We ran DFT (r2SCAN) on TmSc3O6 (I212121) (remark: 4f moments left out) and found that its magnetic moment is 0.0 μ_B/atom. We ran DFT (r2SCAN) on MgScTi3V3N8 (Cm) and found that its magnetic moment is 0.0 μ_B/atom.